Computed values

We ran r2SCAN+rVV10 on LiPrSb2 [P4/nmm] and found that its formation energy per atom is -1.01 eV per atom.
When Zr5AlSb3 [P63/mcm] is calculated with r2SCAN, the formation energy per atom is -0.80 eV per atom.
We ran r2SCAN on CsYMgTe3 [Cmcm] and found that its formation energy per atom is -1.48 eV per atom.
When Si2H6S [P4_2nm] is calculated with r2SCAN+rVV10, the formation energy per atom is -0.12 eV per atom.